r2SCAN + a Boltzmann size-effect model predicts that o-ScRuSi ((111) top surface, current in that plane and perpendicular to [1-10], single crystal with fully diffuse surfaces) (remark: not checked against measurements; its bulk resistivity comes from a calculation that missed its lab check) has a 295 K resistivity of a square nanowire, 5 nm × 5 nm cross-section of 92.8 uOhm cm, a 295 K resistivity of a square nanowire, 10 nm × 10 nm cross-section of 80.3 uOhm cm and a 295 K resistivity of a square nanowire, 20 nm × 20 nm cross-section of 74.4 uOhm cm.
PBEsol + a Boltzmann size-effect model predicts that B32 lithium aluminide (averaged over orientations, single crystal with fully diffuse surfaces) (remark: not checked against measurements; its bulk resistivity comes from a calculation that missed its lab check) has a 295 K resistivity of a square nanowire, 5 nm × 5 nm cross-section of 97.7 uOhm cm, a 295 K resistivity of a square nanowire, 10 nm × 10 nm cross-section of 66.1 uOhm cm, a 295 K resistivity of a square nanowire, 20 nm × 20 nm cross-section of 49.8 uOhm cm and a 295 K resistivity of a square nanowire, 50 nm × 50 nm cross-section of 39.8 uOhm cm.
r2SCAN + a Boltzmann size-effect model gives orthorhombic dinickel silicide ((101) top surface, current along [010], single crystal with fully diffuse surfaces) (remark: not checked against measurements; its bulk resistivity comes from a calculation that missed its lab check) a 295 K resistivity of a square nanowire, 5 nm × 5 nm cross-section of 39.2 uOhm cm, a 295 K resistivity of a square nanowire, 10 nm × 10 nm cross-section of 27.8 uOhm cm and a 295 K resistivity of a square nanowire, 20 nm × 20 nm cross-section of 22.0 uOhm cm.
r2SCAN + a Boltzmann size-effect model gives D022 TaPd3 (I4/mmm) ((110) top surface, current along [1-11], single crystal with fully diffuse surfaces) (remark: not checked against measurements; its bulk resistivity comes from a calculation that missed its lab check) a 295 K resistivity of a square nanowire, 5 nm × 5 nm cross-section of 44.4 uOhm cm, a 295 K resistivity of a square nanowire, 10 nm × 10 nm cross-section of 27.8 uOhm cm and a 295 K resistivity of a square nanowire, 20 nm × 20 nm cross-section of 19.3 uOhm cm.
r2SCAN + a Boltzmann size-effect model gives tetragonal CaNi2Si2 (I4/mmm) ((110) top surface, current along [1-11], single crystal with fully diffuse surfaces) (remark: not checked against measurements; its bulk resistivity comes from a calculation that missed its lab check) a 295 K resistivity of a square nanowire, 5 nm × 5 nm cross-section of 32.2 uOhm cm, a 295 K resistivity of a square nanowire, 10 nm × 10 nm cross-section of 22.0 uOhm cm and a 295 K resistivity of a square nanowire, 20 nm × 20 nm cross-section of 16.9 uOhm cm.